Calculated properties

second transition state in the aqueous cleavage of the Ga-N bond of GaCl2(H2O)-NHGa(OH)2(H2O) (a cluster model of GaN) by H2O2 (keeping its O-O bond), 3 further explicit waters, etchant at 1 mol/L, a path on which the metal first binds the new group; at this point: Ga-N breaks
functional: B3LYP-D4/C-PCM
Ga-N distance (bond to the leaving group): 2.595 Å
magnitude of the imaginary frequency: 118 cm-1

the second transition state in the aqueous cleavage of the Ga-N bond of GaCl2(H2O)-NHGa(OH)2(H2O) (a cluster model of GaN) by HCl, 3 further explicit waters, etchant at 1 mol/L, its parts already together, a path on which the metal first binds the new group; at this point: Ga-N breaks
functional: B3LYP-D4/C-PCM
Ga-N distance (bond to the leaving group): 3.190 Å
magnitude of the imaginary frequency: 67 cm-1